We ran DD-RSH-CAM on Er incorporated on the Mg sublattice in rutile MgF2 and found that its closest erbium–fluorine distance, charge state +1 is 2.14 Å, its off-center displacement of Er (charge state +1) is 0.01 Å, its closest erbium–fluorine distance, charge state 0 is 2.18 Å, its off-center displacement of Er (charge state 0) is 0.01 Å, its closest erbium–fluorine distance, charge state -1 is 2.16 Å and its off-center displacement of Er (charge state -1) is 0.40 Å.